According to TASK, carbon substituting for silicon with added hydrogen close to the interface of SiO₂ with the (0001) and (000-1) faces of 4H-SiC (6.4 Å inside 4H-SiC from interface 2, SiO₂/4H-SiC on the (000-1) C face) (remark: one site in one model; the passivant doesn't stay bonded at the defect; the same calculation in HSE06 missed its lab check) has an ε(+1/0) − E_VBM, 4H-SiC of 1.28 eV and an ε(0/-1) − E_VBM, 4H-SiC of 2.41 eV.